Computed values

Crystal, Symmetry, Functional, Result
RhNb5Te12, C2/m, r2SCAN+rVV10, Rh 4d PDOS per atom integrated over occupied states 8.3; EF-referenced center of mass of the occupied Rh 4d partial DOS -2.92 eV; Nb 4d PDOS per atom integrated over occupied states 4.3; EF-referenced center of mass of the occupied Nb 4d partial DOS -2.60 eV; Te 5s PDOS per atom integrated over occupied states 1.8; EF-referenced center of mass of the occupied Te 5s partial DOS -11.42 eV
TiRhPdCu, Pmmm, r2SCAN, electric field gradient Vzz at Ti 0.75 ×10²¹ V/m²; EFG asymmetry parameter η at the Ti site 0.90; magnitude of the Ti quadrupole coupling constant 4.50 MHz; highest-frequency Ti NQR line 0.880 MHz; electric field gradient Vzz at Rh -10.3 ×10²¹ V/m²; EFG asymmetry parameter η at the Rh site 0.23
alpha-manganese(II) telluride, -, r2SCAN+SOC, magnetocrystalline anisotropy constant -0.43 MJ/m³; MAE -0.13 meV per magnetic atom
NbNi4Cu, #216, r2SCAN, Nb 4d PDOS per atom integrated over occupied states 4.4; EF-referenced center of mass of the occupied Nb 4d partial DOS -3.22 eV; Ni 3d PDOS per atom integrated over occupied states 8.8; EF-referenced center of mass of the occupied Ni 3d partial DOS -2.38 eV; Cu 3d PDOS per atom integrated over occupied states 9.7; EF-referenced center of mass of the occupied Cu 3d partial DOS -3.15 eV